First-principles data

Q: What does RPBE on rescaled r²SCAN geometries give for the substitutional Co-F pair (both on Cu sites) in copper in Fm-3m, no. 225 (108-site supercell) (remark: the same calculation in r2SCAN missed its lab check on indium's pairs in Cu and Ag)?
A: The maximum binding energy among the configurations examined (attraction positive) is 0.017 eV.

Task: estimate the DFT-r2SCAN result for the Mo_Ru + H_i defect complex in ruthenium in P6_3/mmc, no. 194 (96-site supercell, 3.31 Å apart, sharing 3 host neighbours, H beside 6 Ru) (remark: not checked against measurements).
Answer: Eb (positive if bound) 0.021 eV

Q: What does RPBE on rescaled r²SCAN geometries give for the Ti-F pair (Ti on Al's site and F off-centre on a vacant Al site) in Al in Fm-3m (108-site supercell) (remark: the same calculation in r2SCAN missed its lab check on indium's pairs in Cu and Ag; may include binding to the vacancy beside F; the interaction reaches far, so further shells and periodic images may matter; may not be converged with the k-mesh)?
A: The maximum binding energy among the configurations examined (attraction positive) is 0.087 eV.

Q: What does rev-vdW-DF2 on r²SCAN+rVV10 geometries give for one Pb atom on free-standing graphene with a divacancy whose 4 rim atoms are replaced by O (remark: the same calculation in r2SCAN+rVV10 missed its lab check)?
A: The depth of the deepest binding site below the free-atom energy (positive if bound) is 0.79 eV and the relative energy of the deepest site (zero: adatom on pristine sheet) is -0.32 eV.

Q: What does RPBE on r²SCAN+rVV10 geometries give for single Pb atom on suspended single-layer 1T-SnS2 with one V_S in the top face (remark: the same calculation in r2SCAN+rVV10 missed its lab check)?
A: The depth of the deepest binding site below the free-atom energy (positive if bound) is 2.64 eV, the ETS − E_free atom for penetration through the sheet is -1.75 eV, the relative energy of the deepest site (zero: adatom on pristine sheet) is -0.80 eV and the ΔETS for passing through the sheet (ref. adatom on pristine sheet) is 0.09 eV.

Task: estimate the RPBE on rescaled r²SCAN geometries result for the C–C complex, with each C sitting off-centre in its own Ni vacancy, in nickel monosilicide in Pnma, no. 62 (MnP type structure, 96-site supercell, 1.56 Å apart, on lattice sites 2.65 Å apart, sharing no host neighbours, one C beside 3 Si, one C beside 3 Si and 1 Ni) (remark: not checked against measurements; may include binding to the vacancy beside C; the interaction reaches far, so further shells and periodic images may matter).
Answer: Eb (positive if bound) 1.236 eV

Task: estimate the RPBE on r²SCAN+rVV10 geometries result for one Cr atom adsorbed on a freestanding 1H-MoS2 monolayer bearing one upper-surface V_S, at 6% biaxial tension (remark: the same calculation in r2SCAN+rVV10 missed its lab check).
Answer: depth of the deepest binding site below the free-atom energy (positive if bound) 2.89 eV, ETS − E_free atom for penetration through the sheet -1.88 eV, relative energy of the deepest site (zero: adatom on pristine sheet) -1.44 eV and ΔETS for passing through the sheet (ref. adatom on pristine sheet) -0.43 eV

Q: What does rev-vdW-DF2 on r²SCAN+rVV10 geometries give for single Nb atom on freestanding pristine monolayer 1T-SnS2 (remark: the same calculation in r2SCAN+rVV10 missed its lab check; may not be converged; a lower state that displaces an atom of the sheet isn't counted)?
A: The depth of the deepest binding site below the free-atom energy (positive if bound) is 6.30 eV.

Task: estimate the rev-vdW-DF2 on r²SCAN+rVV10 geometries result for Zr adatom on free-standing 1L 1H-MoSe2 with a V_Mo + 3V_Se defect complex of adjacent sites, cut from the upper face (remark: the same calculation in r2SCAN+rVV10 missed its lab check).
Answer: depth of the deepest binding site below the free-atom energy (positive if bound) 8.24 eV, ETS − E_free atom for penetration through the sheet -6.95 eV, relative energy of the deepest site (zero: adatom on pristine sheet) -5.66 eV and ΔETS for passing through the sheet (ref. adatom on pristine sheet) -4.38 eV

Q: What does RPBE-D3(0) on r²SCAN+rVV10 geometries give for one Se atom on suspended single-layer hexagonal BN containing a one-ring (six-atom) vacancy with 6 edge atoms each passivated by a single H (remark: barely checked against measurements; a lower state that displaces an atom of the sheet isn't counted)?
A: The E(host) + E(free atom) − E(host + atom) at the lowest-energy site is 0.65 eV and the ΔE vs a pristine-sheet adatom (deepest site) is -0.24 eV.

Q: What does RPBE on r²SCAN+rVV10 geometries give for one Bi atom on free-standing monolayer 1H-WS2 with O in place of one S of the upper face (remark: the same calculation in r2SCAN+rVV10 missed its lab check)?
A: The depth of the deepest binding site below the free-atom energy (positive if bound) is -0.11 eV, the ETS − E_free atom for penetration through the sheet is 9.30 eV, the relative energy of the deepest site (zero: adatom on pristine sheet) is 0.03 eV and the ΔETS for passing through the sheet (ref. adatom on pristine sheet) is 9.23 eV.

Task: estimate the PBEsol on rescaled r²SCAN geometries result for the Mn_Co + C_i defect complex in cobalt in Fm-3m, no. 225 (108-site supercell, 1.95 Å apart, sharing 4 host neighbours, C beside 5 Co, antiparallel moments) (remark: not checked against measurements).
Answer: Eb (positive if bound) 0.135 eV

Task: estimate the r²SCAN+rVV10 result for single Sr atom on freestanding 1H-MoSe2 monolayer with one Se vacancy in the top Se layer (remark: this method missed its lab check).
Answer: depth of the deepest binding site below the free-atom energy (positive if bound) 4.17 eV, ETS − E_free atom for penetration through the sheet 2.57 eV, energy relative to bulk Sr at its deepest site -2.19 eV, energy at the through-sheet saddle point with respect to bulk strontium 4.55 eV, relative energy of the deepest site (zero: adatom on pristine sheet) -2.71 eV and ΔETS for passing through the sheet (ref. adatom on pristine sheet) 4.03 eV

Task: estimate the rev-vdW-DF2 on r²SCAN+rVV10 geometries result for single Cd atom on freestanding 1H-phase WSe2 monolayer with both Se atoms removed from each of two neighbouring columns (remark: the same calculation in r2SCAN+rVV10 missed its lab check).
Answer: depth of the deepest binding site below the free-atom energy (positive if bound) 0.34 eV, ETS − E_free atom for penetration through the sheet 0.47 eV, relative energy of the deepest site (zero: adatom on pristine sheet) -0.18 eV and ΔETS for passing through the sheet (ref. adatom on pristine sheet) 0.63 eV

Task: estimate the rev-vdW-DF2 on r²SCAN+rVV10 geometries result for one calcium atom on free-standing monolayer 1H-MoTe2 with one molybdenum vacancy (remark: the same calculation in r2SCAN+rVV10 missed its lab check).
Answer: depth of the deepest binding site below the free-atom energy (positive if bound) 4.61 eV, ETS − E_free atom for penetration through the sheet -2.08 eV, relative energy of the deepest site (zero: adatom on pristine sheet) -3.65 eV and ΔETS for passing through the sheet (ref. adatom on pristine sheet) -1.12 eV